First-principles data

crystal	space group	case	theory	remark	result
cuprous aluminum chloride	P2/m, #10	uniaxial [100] strain of -2.4%	PBE+D4	-	total energy per atom referenced to zero strain 1.127 meV per atom; uniaxial normal stress (compression negative) -0.830 GPa
rock-salt InN	Fm-3m	-1.5% biaxial strain in the (001) plane	MS2	-	total energy per atom referenced to zero strain 7.877 meV per atom; mean in-plane stress (negative in compression) -6.137 GPa
Rh₅PtB₆	R32, #155	biaxially strained by +1% in the (0001) plane	MACE-MPA-0 (machine-learned potential)	-	total energy per atom referenced to zero strain 2.059 meV per atom; mean in-plane stress (negative in compression) 3.166 GPa
Na₂SrSnO₄	P-6m2, #187	uniaxial ε_[0001] = +1.6%, ε⊥ = 0	GGA-PBE	-	total energy per atom referenced to zero strain 1.378 meV per atom; uniaxial normal stress (compression negative) 1.851 GPa
manganous oxide	R-3m, #166	biaxially strained by -2% in the (0001) plane	PET-OMat-S (machine-learned potential)	doubtful	total energy per atom referenced to zero strain 7.561 meV per atom; mean in-plane stress (negative in compression) -5.457 GPa
Sr₂MnCoO₆	P4/mmm, #123	[100]–[001] shear strain: +3.6%	PET-OMat-S (machine-learned potential)	-	total energy per atom referenced to zero strain 4.110 meV per atom; shear stress 3.128 GPa
BaPbHf₂O₆	P4/mmm, #123	biaxially strained by -1.6% in the (001) plane	GGA-PBE	-	total energy per atom referenced to zero strain 8.590 meV per atom; mean in-plane stress (negative in compression) -6.077 GPa
Hg₄SnGeSe₈	C2, #5	uniaxial [010] strain of +1.2%	r²SCAN	-	total energy per atom referenced to zero strain 0.337 meV per atom; uniaxial normal stress (compression negative) 0.321 GPa
HfZrS₂Se₂	-	two-dimensional crystal, -1% in-plane biaxial strain	MACE-MPA-0 (machine-learned potential)	-	total energy per atom referenced to zero strain 2.024 meV per atom; avg. in-plane σ2D (tension > 0) -0.824 N/m
NbTi3Si4	Pmmm	+2.4% biaxial strain in the (001) plane	PET-OMat-S (machine-learned potential)	-	total energy per atom referenced to zero strain 8.605 meV per atom; mean in-plane stress (negative in compression) 3.324 GPa
MnP-type nickel monogermanide	-	biaxially strained by +1% in the (001) plane	SevenNet-0 (machine-learned potential)	-	total energy per atom referenced to zero strain 0.939 meV per atom; mean in-plane stress (negative in compression) 1.177 GPa
Tl6Sb5Bi	P-4m2	-3% uniaxial strain along [100]	SevenNet-0 (machine-learned potential)	-	total energy per atom referenced to zero strain 2.272 meV per atom; uniaxial normal stress (compression negative) -0.583 GPa
Mg₄SSeTe₂	P-42m, #111	biaxially strained by +1% in the (001) plane	MACE-MPA-0 (machine-learned potential)	-	total energy per atom referenced to zero strain 0.827 meV per atom; mean in-plane stress (negative in compression) 0.441 GPa
Fe7W	Im-3m	+2.25% shear strain between [110] and [001]	MACE-MPA-0 (machine-learned potential)	-	total energy per atom referenced to zero strain 2.352 meV per atom; shear stress 2.763 GPa
BaSrAu10	P6/mmm	+1.6% uniaxial strain along [0001]	GGA-PBEsol	doubtful: the k-mesh, or the interpolation on it, may be too coarse	total energy per atom referenced to zero strain 2.103 meV per atom; uniaxial normal stress (compression negative) 2.139 GPa
NiAs-type PtSb	-	biaxially strained by +2% in the (0001) plane	PET-OMAD-S (machine-learned potential)	-	total energy per atom referenced to zero strain 9.581 meV per atom; mean in-plane stress (negative in compression) 3.708 GPa
MoFe2B4	Immm	+2.25% biaxial strain in the (100) plane, other dimensions held	GGA-PBE	doubtful	total energy per atom referenced to zero strain 17.91 meV per atom
gallium(III) antimonide	-	uniaxial [111] strain of -3%	GGA-PBEsol	-	total energy per atom referenced to zero strain 7.551 meV per atom; uniaxial normal stress (compression negative) -2.780 GPa
cubic perovskite potassium metaniobate	-	uniaxial ε_[111] = -2.4%, ε⊥ = 0	rev-vdW-DF2	-	total energy per atom referenced to zero strain 7.412 meV per atom; uniaxial normal stress (compression negative) -7.734 GPa
CuAlPBr	-	sheet, +0.5% biaxial strain in its plane	MACE-MPA-0 (machine-learned potential)	-	total energy per atom referenced to zero strain 0.177 meV per atom; avg. in-plane σ2D (tension > 0) 0.171 N/m
RbKCa₂F₆	Fm-3m, #225	uniaxial [001] strain of +3%	GGA-PBE	-	total energy per atom referenced to zero strain 4.331 meV per atom; uniaxial normal stress (compression negative) 2.461 GPa
molybdenum(IV) sulfide	-	two-dimensional crystal, -2% in-plane biaxial strain	PET-OMat-S (machine-learned potential)	-	total energy per atom referenced to zero strain 8.656 meV per atom; avg. in-plane σ2D (tension > 0) -2.343 N/m
ordered MoS₁.₅Te₀.₅	P3m1, #156	uniaxial ε_[11-20] = +1%, ε⊥ = 0	rVV10	-	total energy per atom referenced to zero strain 1.113 meV per atom; uniaxial normal stress (compression negative) 1.730 GPa
KLaSn2O6	P4/mmm	+0.5% biaxial strain in the (110) plane	PET-OMat-S+D3(BJ) (machine-learned potential)	-	total energy per atom referenced to zero strain 0.613 meV per atom; mean in-plane stress (negative in compression) 1.429 GPa
Al₂NP	R3m, #160	+2% biaxial (11-20) strain at constant perpendicular cell length	GGA-PBEsol	-	total energy per atom referenced to zero strain 10.00 meV per atom; mean in-plane stress (negative in compression) 5.204 GPa
Mn₃Co₃Sn₂	Amm2, #38	biaxially strained by -2% in the (001) plane	r²SCAN	doubtful	total energy per atom referenced to zero strain 7.298 meV per atom; mean in-plane stress (negative in compression) -4.050 GPa
A15 Ti₃Sb	-	uniaxial [001] strain of -1.6%	SevenNet-0 (machine-learned potential)	-	total energy per atom referenced to zero strain 1.648 meV per atom; uniaxial normal stress (compression negative) -1.828 GPa
In₃GaAlSb₅	Cm, #8	uniaxial [100] strain of +1%	GGA-PBE	-	total energy per atom referenced to zero strain 0.701 meV per atom; uniaxial normal stress (compression negative) 0.678 GPa
K₃Sb₂Cl₉	P321, #150	biaxially strained by -3% in the (0001) plane	MACE-MPA-0 (machine-learned potential)	-	total energy per atom referenced to zero strain 3.159 meV per atom; mean in-plane stress (negative in compression) -0.496 GPa
Ga₅P₂As₂Sb	I-4m2, #119	biaxially strained by +2.4% in the (001) plane	GFN1-xTB (tight binding)	-	total energy per atom referenced to zero strain 7.255 meV per atom; mean in-plane stress (negative in compression) 1.921 GPa
titanium orthosilicate	P2, #3	[100]–[001] shear strain: +4.5%	rigid-ion Morse (force field)	-	total energy per atom referenced to zero strain 2.535 meV per atom; shear stress 1.195 GPa
InGa2As3	Imm2	+1% biaxial strain in the (010) plane	MACE-MPA-0 (machine-learned potential)	-	total energy per atom referenced to zero strain 1.764 meV per atom; mean in-plane stress (negative in compression) 1.096 GPa